Computed values

Crystal  Case  Theory  Effective coordination number of H  Mean bond length of H [Å]
tetragonal (P42/nmc) ZrO2 with Al on 6.25% of the cation sites and H on 3.12% of the anion sites  stress-free, one quasi-random Zr30Al2O62H2 cell  r2SCAN+rVV10  3.0  2.137